Calculated properties

[r2SCAN+rVV10] Na2LiGaBr4 [Imma]: distance between the nearest lithium and bromine atoms = 2.86 angstrom, distance between the nearest sodium and bromine atoms = 2.88 angstrom, distance between the nearest gallium and bromine atoms = 3.02 angstrom